First-principles data

At the r2SCAN level, a neutral missing cesium atom (v_Cs) (site 1 of 2) in Cs₂SeS₂ in Cmc2₁ (40-atom supercell) shows an average nearest-neighbor outward relaxation at the defect site of 0.159 Å and a largest atomic shift in the host crystal of 0.251 Å.

According to r2SCAN, a neutral Sn vacancy (site 2 of 2) in CaSn3Se4 in Cmmm (32-atom cell) has an average nearest-neighbor outward relaxation at the defect site of 0.116 Å and a largest atomic shift in the host crystal of 0.166 Å.

At the r2SCAN level, a neutral Rh-on-Cr antisite in CrIr2Rh in I4/mmm (32-atom cell) shows an average nearest-neighbor outward relaxation at the defect site of 0.017 Å and a largest atomic shift in the host crystal of 0.018 Å.

At the r2SCAN level, neutral antisite nickel on the bismuth sublattice (Ni_Bi) in BiNiLa in F4̄3m (24-atom supercell) shows an average nearest-neighbor outward relaxation at the defect site of 0.126 Å and a largest atomic shift in the host crystal of 0.126 Å.

At the r2SCAN level, a neutral missing ruthenium atom (v_Ru) (site 1 of 2) in PdRu₄Ti₅ in P4/mmm (40-atom supercell) shows an average nearest-neighbor outward relaxation at the defect site of -0.060 Å and a largest atomic shift in the host crystal of 0.062 Å.

At the r2SCAN level, a neutral missing lithium atom (v_Li) (6-fold site) in CrLi₂Cl₄ in C2/c (28-atom supercell) (remark: not the ground state) shows an average nearest-neighbor outward relaxation at the defect site of 0.058 Å and a largest atomic shift in the host crystal of 0.419 Å.

According to r2SCAN, a neutral C vacancy (site 1 of 3) in Zr8C4O3 in C2/m (30-atom cell) has an average nearest-neighbor outward relaxation at the defect site of 0.041 Å and a largest atomic shift in the host crystal of 0.080 Å.

According to r2SCAN, a neutral missing scandium atom (v_Sc) in Sc₂PAs in P6₃/mmc (32-atom supercell) has an average nearest-neighbor outward relaxation at the defect site of 0.039 Å and a largest atomic shift in the host crystal of 0.068 Å.